DFT results

According to r2SCAN meta-GGA, an I-for-Cl substitution in C1 Cl1 O2 Pb1 (C2/m) (1 in 8) has a ΔE_sub of 1.09 eV.

According to MACE-MPA-0 (machine-learned potential), a Zr-for-W substitution (next to 1 Ge and 9 Si) in Ge1 Mo1 Si7 W3 (Imm2) (1 in 9) has a ΔE_sub of 0.14 eV.

At the PET-OMat-S (machine-learned potential) level, Ga substituting for Al (site 4 of 4) in CaMg3Al8 (P3m1) (1 in 24) shows a ΔE_sub of -0.10 eV.

At the HSE06 hybrid DFT level, a Na-for-Ta substitution (3-fold site) in Al1 C2 Ta3 (P6_3/mmc) (1 in 24) (remark: doubtful: it includes the strain energy of another functional's geometry) shows a ΔE_sub of 3.54 eV.